{"formula": "(001)-oriented Lu2ZrO5 surface", "sg": "Cmcm", "case": "16.1 Å thick", "xc": "HSE", "calculated smallest direct gap [eV]": 4.612}
{"formula": "ScPtGa", "sg": "P-6m2", "case": "neutral B in an interstitial position, supercell size: 36 atoms", "xc": "r2SCAN+rVV10", "remark": "doubtful: the cells may differ in a second way, such as a distortion that only some of them made, so their differences needn't come from the stated change", "density of states N(E) averaged over approximately E_F ± 0.4 eV [states/eV per atom]": 0.449}
{"formula": "(11-20)-oriented Ge4S2SeTe surface", "sg": "R3m", "case": "3.9 Å thick", "xc": "GGA-PBEsol", "calculated smallest direct gap [eV]": 1.103}
{"formula": "Al2B3P4As", "sg": "Cm", "xc": "r²SCAN", "unit-cell parameter a [angstrom]": 6.019, "b [angstrom]": 3.476, "c-axis lattice parameter [angstrom]": 14.81, "crystal density [g cm⁻³]": 3.084, "mean nearest-neighbor separation [angstrom]": 2.091, "mean bond length at the B site for 4-fold coordination [angstrom]": 2.074}
{"formula": "(100)-oriented CoPtNi2 surface", "sg": "I4/mmm", "case": "3.6 Å thick", "xc": "r²SCAN", "density of states N(E) averaged over approximately E_F ± 0.2 eV [states/eV per atom]": 0.994, "spin polarisation of the electronic states near the Fermi level [%]": -66.09, "largest single-site spin moment (m_max) [μ_B]": 2.193}
{"formula": "rutile VO2", "sg": "P42/mnm", "xc": "GGA-PBEsol", "density of states N(E) averaged over approximately E_F ± 0.2 eV [states/eV per atom]": 0.502, "spin polarisation of the electronic states near the Fermi level [%]": 82.04, "largest single-site spin moment (m_max) [μ_B]": 0.860}
{"formula": "(10-11)-oriented Fe3GaAl surface", "sg": "R-3m", "case": "4.2 Å thick", "xc": "PBEsol+DMFT", "maximum PM-phase persistent d-shell moment [μ_B]": 1.810, "largest instantaneous d-shell magnetic moment [μ_B]": 2.307}
{"formula": "Ag9Cu", "sg": "P4/m", "case": "(110) surface, 9.0 Å film", "xc": "BEEF-vdW", "remark": "doubtful: it includes the strain energy of another functional's geometry", "surface energy γ [J m⁻²]": 0.9}
{"formula": "CaSn2S5", "sg": "Pmmn", "case": "freestanding sheet, 1 ML", "xc": "HSE06+D3(BJ)", "remark": "doubtful: it includes the strain energy of another functional's geometry", "enthalpy of formation [eV/atom]": -0.9}
{"formula": "Ga2SnBi2", "sg": "I4/mmm", "xc": "r²SCAN", "bulk modulus K [GPa]": 51}
{"formula": "Zr2PdNi3Al2", "sg": "P3m1", "case": "Sn atom occupying an Al lattice site (next to 3 Ni and 3 Pd), 1 out of 8", "xc": "r²SCAN", "unit-cell parameter a [angstrom]": 4.150, "c-axis lattice parameter [angstrom]": 8.229, "average distance from the dopant site to its 6 nearest neighbors [angstrom]": 2.581, "per-atom volume change ΔV/V_0 [%]": 1.310}
{"formula": "VGeSb", "case": "thin film exposing the (100) face, about 7 Å thick, orientation given in the ordered crystal's axes, with tantalum in place of the outermost vanadium", "xc": "HSE", "density of states N(E) averaged over approximately E_F ± 0.2 eV [states/eV per atom]": 0.576}
{"formula": "In2Se3S2", "sg": "Cm", "xc": "DFT-LDA", "calculated band gap E_g [eV]": 0.8}
{"formula": "Sc3Ru2Al", "sg": "P4/mmm", "xc": "r2SCAN+SOC", "mean atomic volume [A^3/atom]": 17}
{"formula": "KSrBi", "case": "thin film exposing the (10-10) face, ~10 Å thick, outermost Bi replaced by P", "xc": "r²SCAN", "electron work function [eV]": 3.1}
{"formula": "Ti2Se3", "sg": "P2_1/m", "case": "neutral Ti vacancy defect (site 2 of 2), supercell size: 30 atoms", "xc": "r²SCAN", "density of states N(E) averaged over approximately E_F ± 0.4 eV [states/eV per atom]": 0.571}